{"compound": "MnRh₃Pt", "space_group": "P2₁/m", "system": "(010)-oriented surface, t_film = 7.6 Å", "method": "PBEsol", "remark": "not the ground state", "surface energy [J/m^2]": 2.6}